DFT results

α-cristobalite SiO2(101) surface with 4.9 single silanol groups per nm², C atom (in C10H10ClHf; bonded to H, 2 C and Hf; one of 10 alike) of the adsorbed product of the step O-H* + HfCp2Cl2 → O-Hf(C5H5)2Cl* + HCl, surface concentration Γ = 0.61 nm⁻²
functional: PBEsol ΔSCF on r2SCAN+rVV10 geometries
remark: not checked against measurements; the product may have lower forms
core-level C 1s binding-energy shift (relative to C bonded to H, 2 C and Hf in gaseous HfCp2Cl2): 0.00 eV